Calculated properties

Calculations on SiH3Cl* → SiH3* + Cl* over Si-terminated CoSi2(111) in the presence of 3.6 CO per nm² (1.12 nm² of surface per periodic cell) with harmonic transition-state theory on optB88-vdW//rev-vdW-DF2 (remark: the same calculation in rev-vdW-DF2 missed its lab check on clean surfaces' barriers) yield a lg(k_fwd/s⁻¹) at 200 °C of 2.2, a lg(k_fwd/s⁻¹) at 300 °C of 3.8, a lg(k_fwd/s⁻¹) at 400 °C of 5.0, a log10 of the reverse reaction rate per site in s⁻¹ at unit coverages and 300 °C of 1.9 and a decadic logarithm of the reactive sticking coefficient at 300 °C in the absence of blocking by the layer of -7.3. Calculations on a C atom (in C4FeO4; bonded to O and Fe; C-O 1.15 Å, C-Fe 1.75 Å; one of 2 alike) of the adsorbed product of the step Fe(CO)5 → Fe(CO)4* + CO on hydroxylated α-Al2O3(0001) (15.3 bridging OH/nm²) (coverage 0.73 × 10¹⁴ cm⁻²) with r2SCAN on r2SCAN+rVV10 geometries (remark: the product may have lower forms) yield a ground-state q_Bader(C) of 0.88 e. Calculations on 5-atom Ni nucleus on an Ir(111) substrate (unreacted adsorbed state) with RPBE (remark: the same calculation in r2SCAN+rVV10 missed its lab check) yield a ΔE(upright or heaped − flat-lying) of 0.89 eV. With HSE06 on r2SCAN geometries, we obtain for an O atom (bonded to 1 Ga and 3 Zn at 1.85 to 2.08 Å) in a-InGaZnO (In:Ga:Zn = 1:3:6) (undefected host, quenched structure no. 5) (remark: such values missed their lab check; a learned potential made the glass) a ¹⁷O C_Q of -3.60 MHz. With r2SCAN+rVV10//rev-vdW-DF2, we obtain for SiClI2* → SiClI* + I* on Si/Ti-terminated Ti5Si3(0001) (remark: not checked against measurements; run without spin, with rev-vdW-DF2's change with spin added; the program warned about an electronic state) a ΔE of reaction with adsorbates at infinite separation of -1.52 eV. With PBEsol ΔSCF on r2SCAN+rVV10 geometries, we obtain for a surface Zn atom (bonded to 3 O, and to N of the adsorbate; level with the adsorbate-free surface's top heavy atom; one of 2 alike) beside the adsorbed product of the step Zr(NMe2)4 → Zr(NMe2)3* + NMe2* on bare wurtzite ZnO(10-10) (coverage 0.75 per nm²) (remark: its lab check passed, but had no case like this; its calibration, in a metal, may not carry over; the product may have lower forms) a Zn 2p3/2 BE (vs. E_vac of the adsorbate-free surface, one-point calibration to experiment) of 1026.53 eV. Calculations on one CH4 molecule in amorphous GeS2 (at one cell's lowest site, centred 2.98 Å from the nearest atom of the undisturbed glass, closest contact H to S 2.77 Å) with r2SCAN+rVV10 (remark: not checked against measurements; a learned potential made the glass) yield an incorporation energy relative to the isolated gas species (negative if bound) of -0.13 eV and a zero-point vibrational energy (ZPVE) correction to the solution energy of 0.05 eV. Calculations on SiH3SiH2SiH2 adsorbed on Si-terminated NiSi2(111) precovered with 1.7 PF3 per nm² (1.15 nm² cell) with optB88-vdW//rev-vdW-DF2 (remark: the same calculation in rev-vdW-DF2 missed its lab check on clean surfaces; an adsorbed state may be short-lived) yield a formation energy referenced to gas-phase SiH4 and H2 of -0.93 eV. With r²SCAN, we obtain for an ordered alloy with Se on 1 of 16 Cu sites in Cu [Fm-3m, No. 225] (neutral Cu15Se cell of space group Im-3m, uniaxial tension along [110], other stress components relaxed) an interatomic distance for the most elongated Cu–Cu neighbor pair under 8.2% tensile strain of 2.862 Å, an interatomic distance for the most elongated Cu–Cu neighbor pair under 8.8% tensile strain of 2.878 Å, an interatomic distance for the most elongated Cu–Cu neighbor pair under 9.4% tensile strain of 2.895 Å and an interatomic distance for the most elongated Cu–Cu neighbor pair under 10% tensile strain of 2.912 Å. Calculations on the aqueous cleavage of the Si-Ge bond of SiH2(GeH3)-GeH3 (a cluster model of SiGe) by OH⁻ (no further explicit waters, etchant at 1 mol/L, an alternative to the lowest path found, direct path with no adduct) with ωB97M-V/C-PCM//B3LYP-D4 (remark: this method missed its lab check; with so few waters the barrier may be far off; ωB97M-V's barriers for Ge and SiGe are far above those from measured etch rates) yield a Δ‡G at 25 °C (greatest increase from the reactants or any preceding local minimum) of 28.0 kJ/mol. With r2SCAN+rVV10, we obtain for the band of the Hf-Cl stretch of Cl bonded to Hf (the lower in wavenumber of 2 such; one mode per cell) at the reacting site before the step O-H* + O-HfCl3* → (O)2HfCl2* + HCl (earlier: HfCl4 binds at O-H and loses Cl as HCl; one surface proton had also moved) on hydroxyl-covered monoclinic HfO2(001) with 7.6 bridged OH groups per nm² (cell covering 1.1 square nanometres) an average length of the stretching bonds of 2.421 Å and a Cartesian interatomic force constant along the bond of 7.8 eV/Å². With rev-vdW-DF2, we obtain for H diffusion in bulk Mo (remark: the same calculation in r2SCAN missed its lab check) an energy of substitutional H relative to the lowest-energy H configuration there of 1.85 eV and an energy difference between interstitial H and the most stable state of H there of 0.00 eV. Calculations on the Al_Ge-F_O complex in hexagonal GeO2 (charge -1, spin 1/2, about C1 symmetry, nucleus: Ge with 3 O at 1.79 Å, with the most spin) with DD-PBE0 on HSE06 geometries (remark: this charge is never the stable one) yield a germanium-73 quadrupole coupling constant (QCC) of 16.9 MHz and an integrated spin magnetization in the atom's Voronoi volume of 0.496 electrons. Calculations on the reaction NH3* + F* → NH2* + HF* on Rh(100) with harmonic transition-state theory on RPBE//rev-vdW-DF2 (remark: a lower minimum lies just before the saddle) yield a log10(k_f/s⁻¹) at 200 °C, per site at unit coverages of 5.8, a log10(k_f/s⁻¹) at 300 °C, per site at unit coverages of 6.8 and a log10(k_f/s⁻¹) at 400 °C, per site at unit coverages of 7.5. With r2SCAN+rVV10, we obtain for ethyl mercaptan adsorbed on the clean (100) surface of nickel (intact molecule, surface coverage 1.04 nm^-2) (remark: at best metastable, as a reacted form is lower in r2SCAN+rVV10) a Bader charge on the adsorbate (net, positive for electron loss) of 0.02 e, an adsorbate-induced work function change of -1.16 eV and a size of the Hirshfeld-partitioned spin moment on the adsorbed species of 0.01 μ_B. With HSE06 ΔSCF on r2SCAN geometries, we obtain for an In atom (neighbours O at 2.11, 2.11, 2.18, 2.18, 2.19 and 2.27 Å; nearest metal Zn at 3.10 Å) in amorphous oxide of In and Zn in the atomic ratio 1:2 (undefected host, quenched structure no. 3) (remark: not checked against measurements; a learned potential made the glass) an In 3d core-level shift (CLS) from the mean In binding energy in the pristine film of -0.49 eV. With G0W0@ωB97X-D3(BJ)//ωB97X-D3(BJ), we obtain for gaseous Ta(NtBu)F3 (name: (tert-butylimido)trifluorotantalum) (remark: not checked against measurements) a binding energy of occupied level 1 counted down from the HOMO, degenerate levels counted once of 10.0 eV, a binding energy of occupied level 2 counted down from the HOMO, degenerate levels counted once of 12.5 eV, a binding energy of occupied level 3 counted down from the HOMO, degenerate levels counted once of 12.9 eV, a binding energy of occupied level 4 counted down from the HOMO, degenerate levels counted once of 13.4 eV, a binding energy of occupied level 5 counted down from the HOMO, degenerate levels counted once of 14.1 eV and a binding energy of occupied level 6 counted down from the HOMO, degenerate levels counted once of 15.1 eV. With RPBE at r2SCAN's lattice, we obtain for Al on Sc's site next to a vacancy of Sc in cubic Sc2O3 [Ia-3] (charge 0, C1 symmetry, local vibrational mode: the 2nd highest of 2 found about its light atoms, mostly of atoms other than the defect's Al and O) (remark: its lab check passed, but had no case like this; may lie within the host's longitudinal optical band) a harmonic vibrational frequency of 712 cm⁻¹. With r²SCAN, we obtain for a Zn atom (bonded to 4 O at 1.92 to 2.20 Å) in amorphous Ga-Zn oxide (Ga:Zn = 5:1) (defect-free, quenched sample 4) (remark: such values missed their lab check; a learned potential made the glass) a nuclear quadrupole coupling constant C_Q of ⁶⁷Zn of 45.1 MHz and an electric-field-gradient (EFG) asymmetry η of 0.57. With B3LYP-D4/C-PCM, we obtain for the third transition state in the aqueous cleavage of the Si-O bond of Si(OH)3-OH by H3PO4 (6 further explicit waters, etchant at 1 mol/L, associative path; at this point: Si-O breaks) a Si–O distance to the leaving group of 2.230 Å and an imaginary frequency magnitude of 135 cm⁻¹. With LAK on r2SCAN+rVV10 geometries, we obtain for W-site-doped 2H-WSe2 (P63/mmc) with an atomic ratio V/(W + V) of 4.17% (6.7×10²⁰ cm⁻³) (bulk layered host at its undoped r2SCAN+rVV10 lattice constants, regularly spaced neutral dopants, without spin-orbit effects) (remark: not checked against measurements) a ΔE_V on doping (host-core aligned) of 0.091 eV, a band-unfolding weight of the VBM state of 96 %, a percentage contribution of vanadium to the valence band maximum (VBM) of 8.4 %, a ΔE_CBM (doped minus undoped, host cores aligned) of 0.033 eV, an unfolded weight at the conduction band edge E_c of 99 % and a percentage contribution of vanadium to the conduction band minimum (CBM) of 3.1 %. Calculations on the reaction Hf* + 4 F* + H2O(g) → Hf vacancy + HfF3(OH)(g) + HF(g) at a top Hf atom (originally bonded to 6 F; already out on the surface, 6.3 Å from its lattice site) on fluorinated m-HfO2(-111), F areal density 18.3 × 10¹⁴ cm⁻² (reconstructed surface, 1.31 nm² cell) with RPBE//r2SCAN+rVV10 (remark: r2SCAN+rVV10 missed its lab check on which materials etch; the surface has many rebuilt forms, and lower ones may exist; the surface is metastable, as it has a lower form) yield an overall reaction energy per removed atom of 1.44 eV. Calculations on an unsupported (-111) nanosheet comprising 6 cationic layers of m-ZrO2 (P21/c) (with 2 H2O taken up on each face, doped with 1 Ti for Zr per 44 Å² cell, dopants in the second cation layer) with r2SCAN+rVV10 (remark: this method missed its lab check) yield a segregation energy relative to the slab center (negative = favorable) of -0.024 eV per Ti. Calculations on an O atom (bonded to 4 In at 2.10 to 2.32 Å) in amorphous In-Ga-Zn oxide (In:Ga:Zn = 3:2:1) (defect-free, quenched sample 6) with HSE06 on r2SCAN geometries (remark: such values missed their lab check; a learned potential made the glass) yield a ¹⁷O C_Q of 1.47 MHz. Calculations on gaseous Cr(C14H24N)2 (C14H24N has SMILES Cc1c(C(C)(C)C)[n-]c(C(C)(C)C)c1C) (from the crystal with space group P21/c, Z = 4 per primitive cell) with r2SCAN on an unrelaxed geometry taken from a crystal yield an E(S = 2) − E(S = 1) of 104 kJ/mol and an E(S = 0) − E(S = 1) of 145 kJ/mol. With r2SCAN+rVV10//rev-vdW-DF2, we obtain for the reaction MoH2Cp2* → MoHCp2* + H* on Si-terminated tetragonal MoSi2(112) precovered with 3.0 (Cp) per nm² (1.65 nm² of surface per periodic cell) (remark: the same calculation in rev-vdW-DF2 missed its lab check on clean surfaces' barriers; the search may have missed a lower arrangement of the layer; any barrier to entering the layer is left out) an apparent activation energy relative to the gas-phase reactant of -0.35 eV. With r2SCAN-D4/SMD//B3LYP-D4, we obtain for the reaction of H3O⁺(aq) with the In2O3 model cluster InCl2(H2O)-OIn(OH)2(H2O) that hydrolyzes the In–O bond (microsolvated by 3 additional H2O, c(etchant) = 1 mol/L, bond hydrolysis) (remark: this method missed its lab check; the metal has fewer neighbors than in many solids, so may react far more easily than its film; the metal may hold too few waters; ωB97M-V's barriers on metals are below measured ones; forms with a further bridge, which can be much lower, were left out) a Δ‡G at 25 °C (greatest increase from the reactants or any preceding local minimum) of 34.4 kJ/mol and a log10 of the reaction rate per bond in 1/s from the Eyring equation at 25 °C with 1 M etchant of 6.8. Calculations on Ta on C's site in 4H-SiC [P63mc] (4H polytype, quasi-cubic (k) C site, charge +3, Ta relaxed off the site, like an interstitial beside a vacancy, no free-carrier scattering, averaged over directions) with PBEsol (partly with r2SCAN force constants) + T-matrix and Boltzmann transport (remark: the same calculation in r2SCAN missed its lab check on dopants that give free carriers; the defect's scattering is probably a little low; rough, as it's largely extrapolated to long waves; from a small supercell, whose images affect the defect strongly) yield a κ_L at room temperature with 1 × 10²¹ defects/cm³ of 26.6 W m⁻¹ K⁻¹. Calculations on the reaction GeH3SiH3(g) → GeH2SiH3* + H* (dissociative adsorption) at the two atoms of one dimer (bare Si and bare Si) on otherwise saturated Cl/Si(001)-(2×1) surface (calculated in a cell of 2.36 square nanometers) with HSE06-D3(BJ)//r2SCAN+rVV10 (remark: r2SCAN+rVV10 missed its lab check on barriers) yield an E(TS) − E(adsorbed reactants) of 0.28 eV, a saddle-point energy relative to the reactant asymptote of -0.67 eV and an E_a,rev of 2.06 eV. With r2SCAN+rVV10, we obtain for a surface N atom (bonded to H and Si, and to O of the adsorbate; 1.2 Å below the adsorbate-free surface's top heavy atom) beside adsorbed atomic O on (0001) face of beta-Si3N4 with surface densities of 6.0 nm⁻² F and 6.0 nm⁻² NH (coverage 0.67 × 10¹⁴ cm⁻²) (remark: a bond of the surface opens) an interatomic distance between bonded N and H atoms of 1.01 Å, an interatomic distance between bonded N and Si atoms of 1.73 Å and a bond length between surface N and adsorbate O of 1.44 Å. With HSE06 + one-dimensional multiphonon theory, we obtain for Pt on Al's site in wurtzite AlN [P63mc] (net spin 2 μB at charge -1 and 1 μB at charge -2) (remark: from an extrapolated curve; such values missed their lab check badly, and real capture can be far faster) a direct multiphonon electron capture cross-section at room temperature, charge state -1 of 7.2e-24 cm², a direct multiphonon electron capture cross-section at 450 K, charge state -1 of 3.1e-23 cm², an electron capture coefficient C_n at room temperature by direct multiphonon capture, initial charge state -1 of 1.5e-16 cm³/s and a local Arrhenius activation energy of the electron-capture cross-section σ_n at about 300 K, trap charge -1 before capture of 0.08 eV. Calculations on an O atom (bonded to 1 In and 3 Zn; 2.71 Å from the defect) at an O vacancy with one H 2.2 Å away (charge -1; as H on metal; the missing O was bonded to 1 Ga and 2 Zn; the metals nearest to the vacant site are Zn at 1.6 Å, Ga at 1.7 Å, Zn at 1.7 Å, Zn at 2.7 Å and Zn at 3.3 Å) in amorphous form of InGaZnO4 with r²SCAN (remark: not checked against measurements; a learned potential made the glass; it may ionize in a larger cell; metals trap two of the electrons, and in HSE06 such forms are almost never as stable as charge +1; without the cell's charged background, about 0.2 eV higher per unit of positive charge; with the core hole its sign may differ) yield an initial-state ΔBE(O 1s) vs. the O mean in the defect-free film of 0.55 eV and a ΔE_B(O 1s, initial state) with respect to the same site in the defect-free cell of 0.22 eV.